Computed values

[ωB97X-D3(BJ)] formation of SiCl3 and HCl from SiHCl3 and a free Cl atom via gas-phase abstraction: reaction entropy change ΔS at 298 K and a pressure of 1 bar = 27.3 J/(mol K), zero-point energy correction to the reaction enthalpy = -6.4 kJ mol⁻¹